| compound | symmetry | case | method | remark | result |
|---|---|---|---|---|---|
| Zr3W3Al2C4 | P-3m1 | - | DFT (PBEsol) | - | density of electronic states g(E) within roughly 0.4 eV on either side of the Fermi level 0.374 states/eV per atom |
| Pd2AuAl | P4/mmm | Cd_Pd, 1/16 substitution | HSE06 hybrid DFT | - | density of electronic states g(E) within roughly 0.4 eV on either side of the Fermi level 0.262 states/eV per atom |
| Sc5Sn3 | P63/mcm | - | r²SCAN+SOC | - | density of electronic states g(E) within roughly 0.4 eV on either side of the Fermi level 0.669 states/eV per atom |
| Rh2Cd5 | Pbam | Va_Rh^{0}, 28-atom supercell | r²SCAN+SOC | - | density of electronic states g(E) within roughly 0.4 eV on either side of the Fermi level 0.398 states/eV per atom |
| MgCuP | P63/mmc | Ga substituting for Mg, 12.5% Ga | r2SCAN meta-GGA | - | density of electronic states g(E) within roughly 0.4 eV on either side of the Fermi level 0.154 states/eV per atom |
| SrMoF6 | Fm-3m | neutral Mo vacancy, 32-atom cell | DFT (PBEsol) | doubtful: the average over energy may be far from the value at the Fermi level itself, and can even change the other way | density of electronic states g(E) within roughly 0.4 eV on either side of the Fermi level 0.508 states/eV per atom |
| WMoCrC3 | P-6 | - | MS-B86bl | - | density of electronic states g(E) within roughly 0.4 eV on either side of the Fermi level 0.260 states/eV per atom |
| ZrNi2Si2 | I4/mmm | Ga_Si, Ga doping level: 5.56% | DFT-LDA | - | density of electronic states g(E) within roughly 0.4 eV on either side of the Fermi level 0.616 states/eV per atom |
| LaGe3 | R-3m | Va_La^{0} (site 2 of 2), 48-atom supercell | WC | - | density of electronic states g(E) within roughly 0.4 eV on either side of the Fermi level 0.445 states/eV per atom |
| Mg2Cu | Fddd | neutral Cu-on-Mg antisite (site 2 of 2), 36-atom cell | DFT (PBEsol) | - | density of electronic states g(E) within roughly 0.4 eV on either side of the Fermi level 0.328 states/eV per atom |
| LaMnRuP2 | I-4m2 | - | TM | - | density of electronic states g(E) within roughly 0.4 eV on either side of the Fermi level 0.713 states/eV per atom |
| Ca3Pd2 | P4/mbm | neutral B interstitial, 30-atom cell | vdW-DF3-opt2 | - | density of electronic states g(E) within roughly 0.4 eV on either side of the Fermi level 0.492 states/eV per atom |
| Sc2ZrNi4Si4 | Immm | Ga_Si (6-fold site), 1/16 substitution | DFT (PBEsol) | - | density of electronic states g(E) within roughly 0.4 eV on either side of the Fermi level 0.535 states/eV per atom |
| Zr2Al3 | Fdd2 | Sn substituting for Al (10-fold site), 1 in 18 | DFT (PBEsol) | - | density of electronic states g(E) within roughly 0.4 eV on either side of the Fermi level 0.537 states/eV per atom |
| Hf3W3C4Si2 | P3m1 | Nb substituting for Hf (site 2 of 3), 11.1% Nb | MS2 | doubtful: the cells may differ in a second way, such as a distortion that only some of them made, so their differences needn't come from the stated change | density of electronic states g(E) within roughly 0.4 eV on either side of the Fermi level 0.373 states/eV per atom |
| Co3Cu2Al2 | R3m | - | DFT (PBEsol) | - | density of electronic states g(E) within roughly 0.4 eV on either side of the Fermi level 0.814 states/eV per atom; near-E_F spin polarization -44.88 %; largest single-site spin moment (m_max) 1.690 μB |
| Pt2CuAl | I4/mmm | - | r²SCAN+D3(BJ)+SOC | - | density of electronic states g(E) within roughly 0.4 eV on either side of the Fermi level 0.249 states/eV per atom |
| RhIn2 | I4/mcm | - | r²SCAN+SOC | - | density of electronic states g(E) within roughly 0.4 eV on either side of the Fermi level 0.458 states/eV per atom |
| SrInBi2 | P4/mmm | Sr_i^{0}, 32-atom supercell | WC | - | density of electronic states g(E) within roughly 0.4 eV on either side of the Fermi level 0.445 states/eV per atom |
| EuMg2Sb2 | P-3m1 | As_Sb, As doping level: 25% | PBEsol+SOC | - | density of electronic states g(E) within roughly 0.4 eV on either side of the Fermi level 1.103 states/eV per atom; net spin magnetic moment per cell 13.91 μB; largest single-site spin moment (m_max) 6.562 μB; maximum magnitude of the site-projected orbital moment 0.292 μB |
| Ti6NbMoC4 | R3m | - | HSEsol | - | density of electronic states g(E) within roughly 0.4 eV on either side of the Fermi level 0.498 states/eV per atom |
| In4SSe2Te3 | Cm | Br_Te (site 1 of 3), 1/9 substitution | DFT-LDA | - | density of electronic states g(E) within roughly 0.4 eV on either side of the Fermi level 0.219 states/eV per atom |
| Zr3SSe3Te2 | P3m1 | P substituting for Te (site 1 of 2), 1 in 8 | rVV10 | - | density of electronic states g(E) within roughly 0.4 eV on either side of the Fermi level 0.270 states/eV per atom |
| Ti2GaC MAX phase | P63/mmc | Sc_Ti, 1/16 substitution | r²SCAN+SOC | - | density of electronic states g(E) within roughly 0.4 eV on either side of the Fermi level 0.371 states/eV per atom |
| Mg4In4Sn | I4/mmm | neutral Mg interstitial, 27-atom cell | DFT (PBEsol) | - | density of electronic states g(E) within roughly 0.4 eV on either side of the Fermi level 0.389 states/eV per atom |
| Y3Si2 | P4/mbm | La_Y (4-fold site), 1/18 substitution | MS-PBEl | - | density of electronic states g(E) within roughly 0.4 eV on either side of the Fermi level 0.777 states/eV per atom |
| GaAlAs2 | Cm | - | MGGAC | - | density of electronic states g(E) within roughly 0.4 eV on either side of the Fermi level 0.295 states/eV per atom |
| Mn3Fe2Si3 | P63/mcm | Cd_Mn, 1/12 substitution | HSE06 hybrid DFT | - | density of electronic states g(E) within roughly 0.4 eV on either side of the Fermi level 0.271 states/eV per atom; near-E_F spin polarization -32.70 %; net spin magnetic moment per cell 50.65 μB; largest single-site spin moment (m_max) 3.627 μB |
| Fe3CoP4 | Pm | Pt substituting for Co, 1 in 4 | DFT (PBEsol) | - | density of electronic states g(E) within roughly 0.4 eV on either side of the Fermi level 0.540 states/eV per atom |
| NbPtSi | Pnma | Ir_Pt, 1/8 substitution | TM | - | density of electronic states g(E) within roughly 0.4 eV on either side of the Fermi level 0.538 states/eV per atom |
| Nb5PdSe8 | Pm | middle pair | DFT (PBEsol) | - | density of electronic states g(E) within roughly 0.4 eV on either side of the Fermi level 0.421 states/eV per atom; E(pair) − E(isolated defects) 0.133 eV |
| HfZrAsP | P63mc | Nb_Zr, 1/8 substitution | r²SCAN+SOC | - | density of electronic states g(E) within roughly 0.4 eV on either side of the Fermi level 0.268 states/eV per atom |